Calculated properties

At the HSE06 ΔSCF on r²SCAN geometries level, Cl on C's site next to Mg on Si's site in 4H-SiC [P63mc] (4H polytype, charge -1, on the C site with 4 Si at 1.88 to 1.90 Å and the Si site with 4 C at 1.88 to 1.89 Å, atom: Si with 3 C at 1.85 Å and 3 Si at 2.46 to 2.48 Å, 2.6 Å from the defect) (remark: such values missed their lab check; the frozen core may make Si's shifts 10 to 20% too large) shows a core-level Si 2p binding-energy shift (relative to the same site in the perfect crystal) of -1.49 eV and a core-level Si 2p binding-energy shift (relative to the mean over Si's sites in the perfect crystal) of -1.51 eV. At the r²SCAN ΔSCF on HSE06 geometries level, a Si atom (bonded to 3 N at 1.73 to 1.78 Å and 1 Si at 2.44 Å; 1.4 Å from the defect's centre; 4.8 Å into the amorphous Si3N4 from the interface at the N face (000-1) of Al0.25Ga0.75N) at an N vacancy (charge +1; 5.3 Å into the amorphous Si3N4 from the interface at the N face (000-1) of Al0.25Ga0.75N) in a stack of Si<sub>3</sub>N<sub>4</sub>/Al<sub>0.25</sub>Ga<sub>0.75</sub>N structure with polar interfaces (remark: atoms' shifts narrowly missed their lab check; one small model of the interface; includes a wider rearrangement of the stack; the frozen core made Si's shifts 12% too large in test molecules) shows a core-level Si 2p binding-energy shift (relative to the mean line inside the amorphous Si3N4 without the defect) of -0.67 eV. According to HSE06 ΔSCF, a Si atom (bonded to 1 F at 1.60 Å and 3 Si at 2.34 to 2.36 Å; bonded to the added F; 0.8 Å into the Si from the interface) at a Si dangling bond (backed by three Si, a centre of the Pb family) with added F (charge 0; 0.1 Å into the Si from the interface) in a stack of SiO<sub>2</sub>/Si(110) (remark: atoms' shifts narrowly missed their lab check; one small model of the interface; the frozen core made Si's shifts 12% too large in test molecules) has a core-level Si 2p binding-energy shift (relative to the mean line inside the Si without the defect) of 0.86 eV. At the r²SCAN ΔSCF on HSE06 geometries level, a Si atom (bonded to 3 O at 1.63 to 1.65 Å and 1 Si at 2.52 Å; 1.3 Å from the defect's centre; 4.7 Å into the amorphous SiO2 from the interface) at an O vacancy (charge 0; 5.6 Å into the amorphous SiO2 from the interface) in a stack of SiO<sub>2</sub>/Si<sub>0.75</sub>Ge<sub>0.25</sub>(001) stack with the Si<sub>0.75</sub>Ge<sub>0.25</sub> coherently strained to silicon (remark: atoms' shifts narrowly missed their lab check; one small model of the interface; the alloy is an ordered stand-in; the frozen core made Si's shifts 12% too large in test molecules) shows a core-level Si 2p binding-energy shift (relative to the same atom without the defect) of -0.66 eV. At the PBEsol ΔSCF on HSE06 geometries level, a Si atom (bonded to 3 O at 1.62 to 1.65 Å and 1 Si at 2.42 Å; 1.6 Å from the defect's centre; 2.6 Å into the amorphous SiO2 from the Si/SiO2 interface at the channel's lower face) at an O vacancy (charge 0; 2.3 Å into the amorphous SiO2 from the SiO2/Hf0.5Zr0.5O2 interface nearest the channel's lower face) in a stack of Hf<sub>0.5</sub>Zr<sub>0.5</sub>O<sub>2</sub>/SiO<sub>2</sub> (IL)/Si(001) (remark: atoms' shifts narrowly missed their lab check; one small model of the interface; includes a wider rearrangement of the stack; the frozen core made Si's shifts 12% too large in test molecules) shows a core-level Si 2p binding-energy shift (relative to the same atom without the defect) of -0.87 eV, an initial-state part of the Si 2p shift (relative to the same atom without the defect) of -0.44 eV and a final-state (screening) part of the Si 2p shift (relative to the same atom without the defect) of -0.43 eV. At the HSE06 ΔSCF level, a Si atom (bonded to 1 O at 1.64 Å, 2 N at 1.76 to 1.77 Å and 1 C at 1.85 Å; 3.5 Å from the defect's centre; 0.8 Å into the 4H-SiC from the interface) at interstitial H (charge -1; 3.8 Å into the 4H-SiC from the interface) in a stack of nitrided SiO<sub>2</sub> layer on (11-20)-oriented 4H-SiC (remark: atoms' shifts narrowly missed their lab check; one small model of the interface; the frozen core made Si's shifts 12% too large in test molecules) shows a core-level Si 2p binding-energy shift (relative to the mean line inside the 4H-SiC without the defect) of 0.68 eV. At the r²SCAN ΔSCF on HSE06 geometries level, a Si atom (bonded to 4 O at 1.61 to 1.62 Å; 2.6 Å from the defect's centre; 2.7 Å into the amorphous SiO2 from the Si/SiO2 interface at the channel's lower face) at an O vacancy (charge 0; 2.5 Å into the amorphous SiO2 from the Si/SiO2 interface at the channel's lower face) in a stack of HfO<sub>2</sub>/SiO<sub>2</sub> (IL)/Si(001) (remark: atoms' shifts narrowly missed their lab check; one small model of the interface; atoms move off their sites; the frozen core made Si's shifts 12% too large in test molecules) shows a core-level Si 2p binding-energy shift (relative to the same atom without the defect) of -0.38 eV. At the HSE06 ΔSCF level, a Si atom (bonded to 1 F at 1.60 Å, 1 O at 1.62 Å, 1 Si at 2.32 Å and 1 Ge at 2.37 Å; bonded to the added F; 0.5 Å into the Si0.5Ge0.5 from the Si0.5Ge0.5/SiO2 interface at the channel's lower face) at a Si dangling bond (backed by one Ge, one O and one Si) with added F (charge 0; 0.2 Å into the amorphous SiO2 from the Si0.5Ge0.5/SiO2 interface at the channel's lower face) in a stack of HfO<sub>2</sub>/SiO<sub>2</sub> on Si<sub>0.5</sub>Ge<sub>0.5</sub>(001) pseudomorphically strained to Si (remark: atoms' shifts narrowly missed their lab check; one small model of the interface; the alloy is an ordered stand-in; the frozen core made Si's shifts 12% too large in test molecules) shows a core-level Si 2p binding-energy shift (relative to the mean line inside the Si0.5Ge0.5 without the defect) of 1.85 eV.